| crystal | symmetry | case | functional | remark | result |
|---|---|---|---|---|---|
| a regular Si-O bond near the interface of SiO2 on Si0.5Ge0.5(001) strained to Si | - | 0.8 Å into the amorphous SiO2 from interface 1, total charge 0, reaction: among the atoms of Si-O + H2O, a step that breaks O-H and forms Si-O, Si-O and O-H | HISS | one path at one site in one model; not checked against measurements | energy of the initial state relative to the neutral site alone and H2O in the gas -0.13 eV; energy of the final state relative to the neutral site alone and H2O in the gas 1.33 eV |
| Ir on Ir(100) by thermal ALD, Ir(C5H5)(C4H6) pulse, then O3 pulse, then H2 pulse | - | doses: 10 Pa for 2 s then 100 Pa for 10 s then 100 Pa for 10 s, with 5 s purges | a mean-field microkinetic model on r2SCAN+rVV10//rev-vdW-DF2 (worse than guessing on published processes) | this model missed its lab check; the model has no sink for the precursor's carbon, so any that stays limits growth; self-limited growth | net Ir growth per cycle (100 °C) 1.7 atoms/nm²; net Ir growth per cycle (200 °C) 1.7 atoms/nm²; net Ir growth per cycle (300 °C) 1.7 atoms/nm²; net Ir growth per cycle (400 °C) 1.7 atoms/nm² |
| surface-hydroxylated m-HfO2(-111) (2.3 OH_t and 2.3 OH_br per nm²) | - | Hf atom (in C16H41HfN4; bonded to 4 N, and to O of the surface) of reacted Hf(NEt2)4 (turned into C16H41HfN4 (with H from the slab, on O)), at a coverage of 0.57/nm² | r2SCAN+rVV10 | other products may be lower | shortest bond length Hf-N 2.06 Å; longest bond length Hf-N 2.56 Å; bond length Hf-O (to the surface) 2.01 Å; height above the adsorbate-free surface's top heavy atom 2.0 Å |
| ScAl | Pm-3m | free-standing (100) slab, 2.87 nm thick,, 17 atomic layers, Al-terminated on both sides, T = 300 K, transport along [010] | RPBE on rescaled r2SCAN geometries | not checked against measurements | ballistic conductance per width 14.1 G₀/nm; ballistic conductance per cross-sectional area 0.377 ×10¹⁵ S/m²; ratio to the bulk's ballistic conductance per area 0.993; ratio to the bulk's conductivity (at the same constant relaxation time) 0.970 |
| gaseous MoCl2(PMe3)2 | - | name: dichlorobis(trimethylphosphine)molybdenum | G0W0@ωB97X-D3(BJ)//ωB97X-D3(BJ) | not checked against measurements; a ground state's spin is unsure | binding energy of occupied level 19 (counted from the highest, with levels of like energy grouped) 15.1 eV; binding energy of occupied level 20 (counted from the highest, with levels of like energy grouped) 15.5 eV; binding energy of occupied level 21 (counted from the highest, with levels of like energy grouped) 18.0 eV; binding energy of occupied level 22 (counted from the highest, with levels of like energy grouped) 22.4 eV; binding energy of occupied level 23 (counted from the highest, with levels of like energy grouped) 22.7 eV; binding energy of occupied level 24 (counted from the highest, with levels of like energy grouped) 24.6 eV |
| clean InAs(110) | - | N atom (in C2H6N; bonded to 2 C, and to In of the surface) of the adsorbed product of the step Hf(NMe2)4 → Hf(NMe2)3* + NMe2*, at a coverage of 0.64/nm² | r2SCAN ΔSCF on r2SCAN+rVV10 geometries | not checked against measurements; the product may have lower forms | core-level N 1s binding-energy shift (relative to N bonded to 2 C and Hf in gaseous Hf(NMe2)4) -1.35 eV; initial-state part of the N 1s shift (relative to N bonded to 2 C and Hf in gaseous Hf(NMe2)4) 0.42 eV; final-state (screening) part of the N 1s shift (relative to N bonded to 2 C and Hf in gaseous Hf(NMe2)4) -1.77 eV |
| zinc-blende SiGe | - | Pd substitutional on Si, an ordered alloy, charge +1, spin 1/2, about C3v symmetry, nucleus: Ge with 3 Si at 2.39 Å and 1 Pd at 2.43 Å, with the most spin | HSE06 | sensitive to the k-mesh | net spin on the atom (in its Voronoi cell) 0.264 electrons; net s spin on the atom (in its PAW sphere) 0.017 electrons; net p spin on the atom (in its PAW sphere) 0.141 electrons |
| CO adsorbed on Ni-terminated δ-Ni2Si(100) (axes b < a < c) precovered with 5.7 CO per nm² | - | slab cell with a surface area of 1.05 nm² | optB88-vdW//rev-vdW-DF2 | the same calculation in rev-vdW-DF2 missed its lab check on clean surfaces | adsorption energy (negative if bound) -1.49 eV; change in adsorption energy from the clean surface (positive if weaker) 0.30 eV |
| amorphous InGaZnO4 | - | one Kr atom, at one cell's bottleneck, in a ring of 3 Ga, 2 In, 1 Zn and 6 O atoms, centred 0.95 Å from the nearest atom of the undisturbed glass, closest contact Kr to Zn 2.45 Å | r2SCAN+rVV10 | a learned potential made the glass; bonds of the glass change; one of the path's saddles is unconfirmed, so the barrier may be too low; a lower path may be missing | length of the hop over the barrier 4.2 Å; largest net move of an atom of the glass in the hop over the barrier 1.5 Å; barrier of that single hop from its shallower side (at coarser settings) 0.31 eV; barrier of that single hop from its deeper side (at coarser settings) 2.42 eV |
| single C atom adsorbed on Mo(100) | - | - | PBEsol | probably depends on the cell's size | distance to the nearest Mo atom (at the easiest hop's saddle) 1.96 Å; height above the clean surface's outermost atom (at the easiest hop's saddle) 0.35 Å; Bader charge (at the easiest hop's saddle) -1.15 e; magnitude of its Hirshfeld spin moment (at the easiest hop's saddle) 0.00 μB |
| amorphous phase of In-Ga-Zn-O with 3:2:1 cation stoichiometry | - | O atom (neighbours Ga at 1.84 Å (which has 5 O), Ga at 1.87 Å (5 O), Zn at 1.94 Å (5 O); 2.4 Å from the defect) at interstitial H (charge -1; as H on metal; nearest metals In at 1.8 Å, Ga at 2.5 Å, Zn at 2.7 Å, In at 3.0 Å and Ga at 3.1 Å) | HSE06 ΔSCF on r2SCAN geometries | not checked against measurements; a learned potential made the glass; usually not the lowest form at this charge; without the cell's charged background, about 0.2 eV higher per unit of positive charge | core-level O 1s binding-energy shift (relative to its element's mean in the defect-free film) -0.48 eV |
| ZrBr on Al-terminated ZrAl3(110) with the ZrAl₃-type (D0₂₃) structure | - | - | r2SCAN+rVV10//rev-vdW-DF2 | the same calculation in rev-vdW-DF2 missed its lab check | formation energy (against Zr(s), HBr(g) and H2(g)) -2.33 eV |
| Mg3CdTe4 | P-43m | interstitial As, atomically ordered alloy | DD-RSH-CAM | a lower state may be missing; the guest may have taken a host atom's site; a further charge may be stable; this method missed its lab check | highest stable charge 3 e |
| densified amorphous SiO2 | - | reaction Si-O + NH3 → Si-NH2 + H-O of one molecule with one Si-O bond, at one 1.61 Å bond picked as typical, with the attacked Si bonded to 4 O, and the leaving O to 2 Si at an angle of 148° to the bond | PBE0-D3(BJ) on r2SCAN+rVV10 geometries | the same calculation in r2SCAN+rVV10 missed its lab check on reaction energies; the glass is a bond-switching model; other bonds change too | reaction energy (from the free gas and the empty glass, negative if favourable) 1.35 eV |
| h-BN | - | pair made of an Al substitutional on B and a N-on-B antisite, at the measured lattice, charge +1, spin 1/2, about C1 symmetry, nucleus: N with 3 B at 1.42 to 1.45 Å, 2.89 Å from the atom with the most spin | DD-PBE0 on HSE06 geometries | - | isotropic ¹⁴N hyperfine coupling a 1.21 MHz; axial ¹⁴N hyperfine coupling b (A∥ = a + 2b) 1.61 MHz; quadrupole coupling eQVzz/h of ¹⁴N -0.21 MHz; net spin on the atom (in its Voronoi cell) 0.029 electrons |
| amorphous Ga-Zn-O with Ga:Zn = 5:1 | - | O atom (neighbours Ga at 1.83 Å (which has 4 O), Zn at 1.91 Å (3 O), Ga at 1.99 Å (5 O); 2.87 Å from the defect) at an O vacancy holding one H (charge +1; as H on metal; the missing O was bonded to 2 Ga and 1 Zn; nearest metals Ga at 2.0 Å, Ga at 2.0 Å, Zn at 2.6 Å, Ga at 3.1 Å and Ga at 3.3 Å) | LAK on r2SCAN geometries | such values missed their lab check; a learned potential made the glass | quadrupole coupling C_Q of ¹⁷O 5.54 MHz; field-gradient asymmetry η 0.26 |
| reactant adduct in the vapor-phase protolysis step In(CH3)(OH)2 + H2O → In(OH)3 + CH4 | - | in the singlet electronic state | ωB97X-D3(BJ) | - | entropy at 298 K and 1 bar relative to the separated reactants -133.4 J/(mol K); total Hirshfeld charge on the first reactant's atoms -0.12 e |
| the transition state of the gas-phase protolysis Mo(CH2CHCH2)4 + HCOOH → Mo(CH2CHCH2)3(HCOO) + CH3CHCH2 | - | singlet path | ωB97X-D3(BJ) | - | magnitude of the imaginary frequency 1346 cm-1; total Hirshfeld charge on the first reactant's atoms 0.05 e |
| gas-phase formation of SiClI3 and HCl from SiCl2I2 and HI by protonolysis | - | - | transition-state theory with Eckart tunneling on ωB97M-V//ωB97X-D3(BJ) | this method missed its lab check on rates | log10 of the reaction probability per collision (100 °C, high-pressure limit) -29.3; log10 of the reaction probability per collision (200 °C, high-pressure limit) -24.0; log10 of the reaction probability per collision (300 °C, high-pressure limit) -20.6; log10 of the reaction probability per collision (400 °C, high-pressure limit) -18.1 |
| the reaction AlH2Cl* → AlHCl* + H* on Al/Cu-terminated θ-CuAl2(101) | - | - | r2SCAN+rVV10//rev-vdW-DF2 | the same calculation in rev-vdW-DF2 missed its lab check | activation barrier from the adsorbed reactant 0.10 eV; energy of the transition state relative to the gas-phase reactant -1.63 eV |
| A-type La2O3 | - | Sb substitutional on La, M_tot = 1 μ_B at q = +1, M_tot = 0 μ_B at q = 0 | r²SCAN | one charge is never the lowest (negative U); such energies were too low in their lab check | vertical emission energy if radiative (electron capture at charge +1) 1.96 eV; vertical photoionization energy (electron release from charge 0) 4.00 eV |
| OH/H-terminated Ge(100)-(2×1) (one of each per dimer, all OH on the same side of the dimer row) | - | Cl atom (in ClH2Si; bonded to Si; accepting an H bond from O) of the adsorbed product of the step O-H* + SiH2Cl2 → O-SiH2Cl* + HCl, at a coverage of 0.78/nm² | HSE06 ΔSCF on r2SCAN+rVV10 geometries | not checked against measurements; the product may have lower forms | core-level Cl 2p3/2 binding-energy shift (relative to Cl bonded to Si in gaseous SiH2Cl2) -1.86 eV |
| post-reactive complex in the gas-phase reaction of TaH3Cl2 with H2 to give TaH4Cl and HCl | - | in the singlet electronic state | r2SCAN-D4//ωB97X-D3(BJ) | not checked against measurements | enthalpy at 298 K relative to the separated reactants 166.0 kJ/mol |
| β-Si3N4(10-10) with 4.5 NH2 and 4.5 NH per nm², after Cl-for-NH2 exchange at 4.5 per nm² | - | 1.32 nm² slab cell | r2SCAN+rVV10 | - | mean Bader charge (added Cl bonded to 1 Si) -0.79 e; mean Cl-Si bond length (added Cl bonded to 1 Si) 2.056 Å |
| amorphous In2O3 | - | O atom (bonded to 3 In; 3.30 Å from the defect) at an O vacancy holding one H (charge +1; as H on metal; the missing O was bonded to 4 In; nearest metals In at 2.3 Å, In at 2.4 Å, In at 2.5 Å, In at 2.6 Å and In at 3.5 Å) | r²SCAN | such values missed their lab check; a learned potential made the glass | quadrupole coupling C_Q of ¹⁷O 5.39 MHz; field-gradient asymmetry η 0.70 |
| Ti2CN | I41/amd | interstitial O, O kicks out one N and occupies its site, H2O and H2 partial pressures of 1 bar each, neglecting compound formation | PBEsol on rescaled r2SCAN geometries | not checked against measurements; the lowest interstitial has a host atom off its site, which may take a high barrier to reach; in the undisturbed crystal it would dissolve less, bind to vacancies much more strongly and perhaps move faster | log10 of the solubility in O atoms per host atom (100 °C) -39.8; log10 of the solubility in O atoms per host atom (400 °C) -22.8; log10 of the solubility in O atoms per host atom (800 °C) -14.8 |
| In–O bond cleavage in InCl2(H2O)-OIn(OH)2(H2O) (a cluster model of In2O3) by OH⁻ in aqueous solution | - | hydrolytic pathway, 1 M etchant, 3 added explicit waters | PBE0-D3(BJ)/SMD//B3LYP-D4 | this method missed its lab check; the metal has fewer neighbors than in many solids, so may react far more easily than its film; the metal may hold too few waters; ωB97M-V's barriers on metals are below measured ones; forms with a further bridge, which can be much lower, were left out | Gibbs energy barrier at 25 °C (largest rise from the reactants or any minimum reached first) 22.8 kJ/mol; log10 of the Eyring rate per bond in s⁻¹ (25 °C, 1 mol/L of etchant) 8.8 |
| VSi2 | P6222 | C40-type structure, fully relaxed shear deformation in the (0001)[01-10] system | r²SCAN | - | strain normal to the plane (at 21% shear strain) 2.0 %; strain normal to the plane (at 22.8% shear strain) 2.2 %; strain normal to the plane (at 24.5% shear strain) 1.8 % |
| a shorted capacitor of tetragonal (P4mm) PbTiO3 (001) between Cu(001) electrodes | - | 17 cation planes thick, ending in TiO2, fcc Cu strained to fit the film, abrupt single-domain model | r2SCAN+rVV10 | the same calculation in HSE06 missed its lab check; the electrode is strained by up to 8.7%; carriers spilled into the film in r2SCAN+rVV10, so barriers and fields reflect a pinned band edge, not the interface | electron barrier (interface that the polarization points away from) 0.56 eV; electron barrier (interface that the polarization points toward) -0.48 eV; hole barrier (interface that the polarization points away from) 1.40 eV; hole barrier (interface that the polarization points toward) 2.44 eV |
| MgO | - | Au substitutional on Mg, M_tot = 1 μ_B at q = +2, M_tot = 2 μ_B at q = +1 | HSE06 | the spin is unsure; such energies were too low in their lab check | vertical emission energy if radiative (electron capture at charge +2) 3.57 eV; vertical photoionization energy (hole release from charge +2) 2.97 eV |
| InP | - | pair made of a Be substitutional on In and interstitial H, q = 0 | r²SCAN | such values missed their lab check, which had only other elements; one k-point can split like atoms by about 0.3 eV | initial-state P 2p binding-energy shift from the perfect crystal (mean over 3 atoms 2.5 Å from the defect's centre, the lower in value of 2 sorts there) -0.10 eV; initial-state P 2p binding-energy shift from the perfect crystal (one atom 2.5 Å from the defect's centre, the higher in value of 2 sorts there) 0.36 eV; initial-state In 3d binding-energy shift from the perfect crystal (mean over 3 atoms 4.0 Å from the defect's centre) 0.02 eV; initial-state In 3d binding-energy shift from the perfect crystal (mean over 4 atoms 4.1 Å from the defect's centre) 0.06 eV; initial-state In 3d binding-energy shift from the perfect crystal (mean over 3 atoms 4.5 Å from the defect's centre) -0.01 eV |
| reaction Al(CH3)3* → Al(CH3)2* + CH3* on Al-terminated Al3Ti(110) precovered with 3.6 N(CH3)2 per nm² | - | slab cell with a surface area of 1.4 nm² | harmonic transition-state theory on RPBE//rev-vdW-DF2 | the layer rearranges into a higher form than its reference, and a lower one may exist; an adsorbed state may be short-lived; the barrier may be far too high, as the top wasn't joined to the reactant; no saddle, as the path falls straight to the products; further bonds break past the saddle | log10 of the backward rate constant in s⁻¹ (300 °C, per site at unit coverages) 3.1 |